Calculated properties

crystal  space group  case  method  remark  result
Ge7S2Se3Te2  Cm  neutral sulfur vacancy defect (Vac_{S}) (site 2 of 2), 42-atom cell, from the pure elements  hybrid DFT (HSE06)  doubtful: it includes the strain energy of another functional's geometry  formation energy 1.81 eV
Cu3As2O8  P-1  Si substituting for As, 1 in 4  DFT (r2SCAN)  not the ground state; doubtful: two programs disagree under PBEsol  net spin moment of the cell 5 μB
La8PtPd5  I-4  neutral lanthanum vacancy defect (Vac_{La}) (next to 2 Pd and 1 Pt), 28-atom cell, from the pure elements  optB88-vdW  doubtful: it includes the strain energy of another functional's geometry  formation energy 1.62 eV
RhIn4  P4/mmm  (001) surface plane, 17.9 Å film  DFT (LDA)  -  density of states within about 0.2 eV of the Fermi level 0.507 states/eV per atom
NbW6Mo  Cmmm  -  optB88-vdW  -  density of states within about 0.4 eV of the Fermi level 0.444 states/eV per atom
V3N2  R-3c  neutral nitrogen vacancy defect (Va_{N}), 40-atom cell, V-rich  r2SCAN+rVV10  -  formation energy -0.30 eV
InGa3Al2As6  P1  tin substituting for arsenic (Sn_{As}) (site 6 of 6), 1 in 12  DFT-PBEsol  -  substitution energy 1.98 eV
B2 IrAl  Pm-3m  Pt substituting for Al, 1 in 16  hybrid DFT (HSE06)  -  substitution energy 2.95 eV
Y3ScO6  Cmc21  neutral F interstitial, 40-atom cell, from the pure elements  SevenNet-l3i5 (machine-learned potential)  -  formation energy -1.71 eV
PbTi2SnO6  Amm2  -  DFT (r2SCAN)  -  volume 13.4 Å³ per atom
HfZrCS  P-6m2  neutral native carbon interstitial (C_{i}), 32-atom cell  r2SCAN+SOC  -  density of states within about 0.4 eV of the Fermi level 0.244 states/eV per atom
AgCdInS3  Cm  -  PET-OMat-S (machine-learned potential)  -  volume 25.6 Å³ per atom
LaRh2Zn5  Immm  -  hybrid DFT (HSE06)  -  calculated band gap 0.00 eV
Mg2CuAl  P63/mmc  (11-20) surface plane, 10.9 Å film  HSEsol  -  density of states within about 0.2 eV of the Fermi level 0.286 states/eV per atom
Sc3IrGa5  P-62m  (10-10) surface plane, 22.8 Å film  hybrid DFT (HSE06)  -  density of states within about 0.2 eV of the Fermi level 0.324 states/eV per atom
Ca3La2  R-3m  (11-20) surface plane, 5.6 Å film  hybrid DFT (HSE06)  -  density of states within about 0.2 eV of the Fermi level 1.092 states/eV per atom
InSb2S4F  -  arsenic substituting for antimony (As_{Sb}) (5-fold site) in a sheet, 1 in 8  EV93  doubtful  ionization potential 5.62 eV
VMo2  Cmcm  (010) surface, 19.5 Å film  vdW-DF2  -  calculated band gap 0.00 eV
HfTa2Te6  C2/m  two-dimensional crystal, 2 layers  optPBE-vdW  -  work function 4.85 eV
Ti3Te  Pm-3m  (111) surface, 11.8 Å film  mBEEF  doubtful: it includes the strain energy of another functional's geometry  surface energy 1.26 J/m²
TaSnSe2  P-6m2  bismuth substituting for tin (Bi_{Sn}), 1 in 9  DFT-PBEsol  -  density of states within about 0.4 eV of the Fermi level 0.362 states/eV per atom
FeSbO4  Cmmm  -  PBEsol+U  -  net magnetic moment 0.84 μB per atom
WCo3  I4/mmm  (100) surface plane, 3.6 Å film  hybrid DFT (HSE06)  -  calculated band gap 0.00 eV
IrGa4Al  I4/mcm  -  DFT (r2SCAN)  -  lattice constant a 6.437 Å; lattice constant c 9.609 Å; density 8.311 g/cm³; mean distance to the nearest neighbour 2.577 Å; mean distance from Ir to its 10 nearest neighbours 2.612 Å
VPd6CuAu  Cm  -  DFT (r2SCAN)  -  density of states within about 0.4 eV of the Fermi level 0.810 states/eV per atom; spin polarisation near the Fermi level 32.30 %; largest spin moment on one atom 1.589 μB
In3Te4  R-3m  Sc substituting for In (site 1 of 2), 8.33% Sc  r2SCAN+rVV10  -  density of states within about 0.4 eV of the Fermi level 0.278 states/eV per atom
Rb2VF2Br4  I4/mmm  (101) surface plane, 11.6 Å film  PBEsol+SOC  doubtful: it includes the strain energy of another functional's geometry  surface energy 0.06 J/m²
Cs2MgFeC6N6  Fm-3m  aluminum substituting for carbon (Al_{C}), 1 in 12  MS-B86bl  -  net spin moment of the cell 1 μB; largest spin moment on one atom 0.540 μB
Rh2AuIn  P4/mmm  -  DFT-PBEsol  -  density of states within about 0.4 eV of the Fermi level 0.844 states/eV per atom
VNi2Zn  P4/mmm  (110) surface, 9.0 Å film  hybrid DFT (HSE06)  -  calculated band gap 0.00 eV
ZrMo2B4  Immm  -  DFT (r2SCAN)  -  formation energy -0.68 eV per atom
Ni8Cu  I4/mmm  -  SOGGA  -  density of states within about 0.2 eV of the Fermi level 1.753 states/eV per atom; spin polarisation near the Fermi level -79.30 %; largest spin moment on one atom 0.580 μB